Calculated properties

Compound & Space group & Theory & Result \\
\hline
SnMo$_3$Se$_2$Te$_6$ & P3m1, no. 156 & HSE & theoretical band gap 0.00 eV \\
Ag$_2$HfSe$_3$ & C2/m, no. 12 & HSE & density 7.233 g/cm³; mean distance to the nearest neighbour 2.582 Å; lattice constant a 20.02 Å; lattice constant b 3.938 Å; lattice constant c 7.351 Å; β of the conventional cell 90.69 ° \\